Calculated properties

1. Fr₂AgF₈ in I4/mmm, No. 139: HSE06 calculated E_g^dir 2.36 eV, calculated band gap including spin-orbit coupling 2.36 eV